Computed values

compound; system; theory; remark; result
bare cubic TaN(100), distorted; "surface Ta atom (bonded to 5 N, and to N of the adsorbate; 0.5 Å below the adsorbate-free surface's top heavy atom; one of 3 alike) beside intact adsorbed Zr(NEtMe)4, coverage 0.65 per nm²"; r²SCAN+rVV10; "the thin slab distorts; the surface is metastable, as it has a lower form"; "smallest bond length d(Ta–N) 2.20 Å; longest Ta–N bond 2.31 Å; tantalum–nitrogen bond distance to the adsorbate 2.34 Å"
amorphous Ta2O5 bearing 4.7 OH groups per square nanometer; "Ta atom (in C8H24N4Ta; bonded to 4 N, and to 2 O of the surface) of the adsorbed product of the step O-H* + Ta(NMe2)5 → O-Ta(NMe2)4* + HNMe2, surface coverage 0.79 nm⁻²"; r²SCAN+rVV10; "one small patch, and a learned potential made the glass; the surface is metastable, as it has a lower form; the product may have lower forms"; "smallest bond length d(Ta–N) 1.99 Å; longest Ta–N bond 2.14 Å; shortest Ta–O bond length to the surface 2.06 Å; largest Ta(adsorbate)–O(surface) bond distance 2.32 Å; z − z(top heavy atom of the adsorbate-free surface) 0.2 Å"